crystal, space group, system, theory, result
IrSnCa2O6, P21/c, Sn-119 Moessbauer spectrometry, r²SCAN, isomer shift (IS) at the Sn site relative to CaSnO3 or SnO2 0.23 mm/s; Sn quadrupole splitting 0.34 mm/s; electric field gradient Vzz at Sn -3.67 ×10²¹ V/m²; EFG asymmetry parameter η at the Sn site 0.82
Sn3PbBr8, R-3m, Sn-119 Moessbauer spectrometry, r2SCAN+rVV10, isomer shift (IS) at the Sn site relative to CaSnO3 or SnO2 4.27 mm/s; Sn quadrupole splitting -0.18 mm/s; electric field gradient Vzz at Sn 2.12 ×10²¹ V/m²; EFG asymmetry parameter η at the Sn site 0.03
SnRhY2, P21/m, Sn-119 Moessbauer spectrometry, r²SCAN, isomer shift (IS) at the Sn site relative to CaSnO3 or SnO2 1.87 mm/s; Sn quadrupole splitting -1.27 mm/s; electric field gradient Vzz at Sn 15.2 ×10²¹ V/m²; EFG asymmetry parameter η at the Sn site 0.16
SnAg6Mg5, Cmmm, Sn-119 Moessbauer spectrometry, r²SCAN, isomer shift (IS) at the Sn site relative to CaSnO3 or SnO2 1.90 mm/s; Sn quadrupole splitting -0.16 mm/s; electric field gradient Vzz at Sn 1.85 ×10²¹ V/m²; EFG asymmetry parameter η at the Sn site 0.69
Ti6Pd5Sn, Cmmm, 119Sn Mössbauer spectrum, r²SCAN, isomer shift (IS) at the Sn site relative to CaSnO3 or SnO2 1.60 mm/s; Sn quadrupole splitting 1.08 mm/s; electric field gradient Vzz at Sn -13.0 ×10²¹ V/m²; EFG asymmetry parameter η at the Sn site 0.06
Sn2VTa5, P-4m2, Sn-119 Moessbauer spectrometry, r²SCAN, isomer shift (IS) at the Sn site relative to CaSnO3 or SnO2 1.28 mm/s; Sn quadrupole splitting -0.16 mm/s; electric field gradient Vzz at Sn 1.91 ×10²¹ V/m²; EFG asymmetry parameter η at the Sn site 0.45
SnMn2S6, C2/m, Sn-119 Moessbauer spectrometry, r2SCAN+rVV10, isomer shift (IS) at the Sn site relative to CaSnO3 or SnO2 1.13 mm/s; Sn quadrupole splitting -0.29 mm/s; electric field gradient Vzz at Sn 3.43 ×10²¹ V/m²; EFG asymmetry parameter η at the Sn site 0.25
SnPdHo, Pnma, Sn-119 Moessbauer spectrometry, r²SCAN, isomer shift (IS) at the Sn site relative to CaSnO3 or SnO2 1.65 mm/s; Sn quadrupole splitting -0.98 mm/s; electric field gradient Vzz at Sn 11.8 ×10²¹ V/m²; EFG asymmetry parameter η at the Sn site 0.01
SnY2Se4, Cmcm, Sn-119 Moessbauer spectrometry, r2SCAN+rVV10, isomer shift (IS) at the Sn site relative to CaSnO3 or SnO2 3.89 mm/s; Sn quadrupole splitting -1.55 mm/s; electric field gradient Vzz at Sn 18.7 ×10²¹ V/m²; EFG asymmetry parameter η at the Sn site 0.10
Sr5Sn2As6, Pbam, 119Sn Mössbauer spectrum, r2SCAN+rVV10, isomer shift (IS) at the Sn site relative to CaSnO3 or SnO2 1.70 mm/s; Sn quadrupole splitting 0.43 mm/s; electric field gradient Vzz at Sn -4.90 ×10²¹ V/m²; EFG asymmetry parameter η at the Sn site 0.55
YPdSn, Pnma, 119Sn Mössbauer spectrum, r²SCAN, isomer shift (IS) at the Sn site relative to CaSnO3 or SnO2 1.66 mm/s; Sn quadrupole splitting -0.96 mm/s; electric field gradient Vzz at Sn 11.6 ×10²¹ V/m²; EFG asymmetry parameter η at the Sn site 0.03
Sn2NpRbBr8, P2/m, Sn-119 Moessbauer spectrometry, r²SCAN, isomer shift (IS) at the Sn site relative to CaSnO3 or SnO2 4.20 mm/s; Sn quadrupole splitting 0.33 mm/s; electric field gradient Vzz at Sn -3.56 ×10²¹ V/m²; EFG asymmetry parameter η at the Sn site 0.83
Pt6Cu5Sn, Immm, 119Sn Mössbauer spectrum, r²SCAN, isomer shift (IS) at the Sn site relative to CaSnO3 or SnO2 1.22 mm/s; Sn quadrupole splitting 0.51 mm/s; electric field gradient Vzz at Sn -5.92 ×10²¹ V/m²; EFG asymmetry parameter η at the Sn site 0.54
SnY3Rb3S8, R-3m, Sn-119 Moessbauer spectrometry, r2SCAN+rVV10, isomer shift (IS) at the Sn site relative to CaSnO3 or SnO2 1.08 mm/s; Sn quadrupole splitting 0.05 mm/s; electric field gradient Vzz at Sn -0.61 ×10²¹ V/m²; EFG asymmetry parameter η at the Sn site 0.00
SnGaAu, F-43m, Sn-119 Moessbauer spectrometry, r²SCAN, isomer shift (IS) at the Sn site relative to CaSnO3 or SnO2 2.30 mm/s; Sn quadrupole splitting 0.00 mm/s
SnAgCa, P-6m2, Sn-119 Moessbauer spectrometry, r²SCAN, isomer shift (IS) at the Sn site relative to CaSnO3 or SnO2 1.91 mm/s; Sn quadrupole splitting -1.64 mm/s; electric field gradient Vzz at Sn 19.8 ×10²¹ V/m²; EFG asymmetry parameter η at the Sn site 0.00
SnMgLa2C, P4/mmm, Sn-119 Moessbauer spectrometry, r²SCAN, isomer shift (IS) at the Sn site relative to CaSnO3 or SnO2 1.89 mm/s; Sn quadrupole splitting 0.40 mm/s; electric field gradient Vzz at Sn -4.85 ×10²¹ V/m²; EFG asymmetry parameter η at the Sn site 0.00
Sn2FeTi6, P-62m, Sn-119 Moessbauer spectrometry, r²SCAN, isomer shift (IS) at the Sn site relative to CaSnO3 or SnO2 1.73 mm/s; Sn quadrupole splitting -1.58 mm/s; electric field gradient Vzz at Sn 19.1 ×10²¹ V/m²; EFG asymmetry parameter η at the Sn site 0.01
Sn2Ga2Zr5, Cmce, Sn-119 Moessbauer spectrometry, r²SCAN, isomer shift (IS) at the Sn site relative to CaSnO3 or SnO2 1.86 mm/s; Sn quadrupole splitting -1.14 mm/s; electric field gradient Vzz at Sn 13.6 ×10²¹ V/m²; EFG asymmetry parameter η at the Sn site 0.23
Pd4AuSn, C2/m, 119Sn Mössbauer spectrum, r²SCAN, isomer shift (IS) at the Sn site relative to CaSnO3 or SnO2 1.51 mm/s; Sn quadrupole splitting -0.60 mm/s; electric field gradient Vzz at Sn 7.15 ×10²¹ V/m²; EFG asymmetry parameter η at the Sn site 0.33
PdAuSn2, P-3m1, 119Sn Mössbauer spectrum, r²SCAN, isomer shift (IS) at the Sn site relative to CaSnO3 or SnO2 2.06 mm/s; Sn quadrupole splitting -0.24 mm/s; electric field gradient Vzz at Sn 2.84 ×10²¹ V/m²; EFG asymmetry parameter η at the Sn site 0.00
SnIn6Mg2, P-1, Sn-119 Moessbauer spectrometry, r²SCAN, isomer shift (IS) at the Sn site relative to CaSnO3 or SnO2 2.58 mm/s; Sn quadrupole splitting 1.09 mm/s; electric field gradient Vzz at Sn -12.7 ×10²¹ V/m²; EFG asymmetry parameter η at the Sn site 0.47
antiperovskite SnYb3O, -, Sn-119 Moessbauer spectrometry, r²SCAN, isomer shift (IS) at the Sn site relative to CaSnO3 or SnO2 1.60 mm/s; Sn quadrupole splitting 0.00 mm/s
SnZnTi6, Pm-3, Sn-119 Moessbauer spectrometry, r²SCAN, isomer shift (IS) at the Sn site relative to CaSnO3 or SnO2 1.54 mm/s; Sn quadrupole splitting 0.04 mm/s; electric field gradient Vzz at Sn -0.46 ×10²¹ V/m²; EFG asymmetry parameter η at the Sn site 0.71